With MS1, we obtain for neutral antisite aluminum on the chromium sublattice in CrPt2Al [P4/mmm] (pure-element reservoirs, 32-atom supercell) (remark: doubtful: it includes the strain energy of another functional's geometry) a formation energy E_f of -1.47 eV. Calculations on the (110) facet of Sr2ZnPBi [Cmc21] (8.5 Å thick layer) with r²SCAN+rVV10 yield a surface energy γ of 0.84 J/m^2. With r²SCAN, we obtain for the (10-10) facet of TiFeP [P-62m] (20.4 Å thick layer) (remark: doubtful: the reference from which the result counts may be unsound) a surface energy γ of 2.03 J/m^2. With r²SCAN, we obtain for a barium dopant on a potassium site (site 2 of 2) in K2PbHgCl6 [R3] (on 1 of 6 sublattice sites) a total spin moment ms of the cell of 1 Bohr magnetons and a maximum atom-resolved spin moment of 0.412 Bohr magnetons. Calculations on a 2D slab of Mg2Al2Se3Te2 [P-3m1] (1 ML) with r²SCAN+D3(BJ) yield a formation enthalpy of -1.02 eV per atom. With HSE12s, we obtain for the (001) facet of ordered Cd0.5Hg0.5Te [Pnma] (6.0 Å thick layer) a conduction band minimum below the vacuum level of 3.83 eV. With PBEsol, we obtain for the (110) facet of Mg2Hf2Ti [I4/mmm] (8.5 Å thick layer) a surface energy γ of 1.54 J/m^2. Calculations on Cs2NaTiF6 [Fm-3m] with PBEsol yield a lowest zone-center optical phonon frequency (negative if imaginary) of -294.4 cm-1. With SevenNet-0 (machine-learned potential), we obtain for LaCu2GaSn [P4/nmm] a lowest zone-center optical phonon frequency (negative if imaginary) of -35.40 cm-1. With TPSSh, we obtain for Ga2Al3N4P [I-4m2] a theoretical width of the largest electronic gap close to EF of 0.519 eV and a theoretical E_gap (HOMO-LUMO) of 0.519 eV. Calculations on a lithium dopant on a silicon site (site 2 of 3) in HP2-SiS2 (on 1 of 12 sublattice sites) with r²SCAN yield a total spin moment ms of the cell of 1 Bohr magnetons and a maximum atom-resolved spin moment of 0.302 Bohr magnetons. With PET-MAD-S 1.6+D3(BJ) (machine-learned potential), we obtain for a mercury dopant on a cadmium site in BaCaCdSb2 [Cmc21] (on 1 of 6 sublattice sites) a substitution energy E_sub of 0.44 eV. Calculations on a manganese dopant on a vanadium site in VOF2 [Pnn2] (on 1 of 8 sublattice sites) with r²SCAN yield a lattice constant a of 5.278 Å, a b-axis length of 7.368 Å, a c of 5.055 Å, a ⟨dNN⟩ at the dopant site of 1.867 Å and a per-atom volume change ΔV/V0 of -4.600 %. Calculations on the (010) facet of ZrRhGe [Pnma] (4.0 Å thick layer) with vdW-DF2 yield a work function Φ of 4.35 eV. With r²SCAN, we obtain for Al2InAs3 [Cmc21] a volume per atom of 24.5 Å³ per atom. Calculations on the (010) facet of ordered MoSi0.5Ge1.5 [Cm] (9.8 Å thick layer) with r²SCAN+D3(BJ) yield a theoretical energy band gap of 0.00 eV. Calculations on the (010) facet of LuH2O2Cl [P21/m] (5.2 Å thick layer) with r²SCAN+D3(BJ)+SOC yield a conduction band minimum below the vacuum level of 2.70 eV. Calculations on a zinc dopant on an aluminum site in V7Al [R-3m] (on 1 of 4 sublattice sites) with r²SCAN yield a lattice constant a of 8.524 Å, a c of 10.27 Å, an average bond length at the dopant site (14 nearest neighbors) of 2.797 Å and a per-atom volume change ΔV/V0 of -0.388 %. Calculations on the (100) surface of Sc3Pd2 [P4/mbm] (3.6 Å film) with MS1 yield a work function Φ of 3.46 eV. Calculations on Rb3ScF6 [Fm-3m] with r²SCAN yield a volume per atom of 19.8 Å³ per atom. With r²SCAN, we obtain for the (100) facet of MnCo [Pmma] (5.8 Å thick layer) a total magnetic moment per atom of 2.77 μ_B/atom. With PBEsol, we obtain for a neutral Te-on-Cd antisite (site 1 of 3) in Mg3Cd3S2Te4 [P1] (36-atom cell, from the pure elements) a formation energy E_f of 2.23 eV. With r²SCAN, we obtain for a gold dopant on a titanium site in Ti2AlC MAX phase (on 1 of 16 sublattice sites) a DOS within ~0.4 eV of EF of 0.463 states/eV per atom. Calculations on a scandium dopant on a niobium site (site 1 of 2) in HfNb3C4 [Cmmm] (on 1 of 12 sublattice sites) with PBEsol yield a DOS within ~0.4 eV of EF of 0.314 states/eV per atom.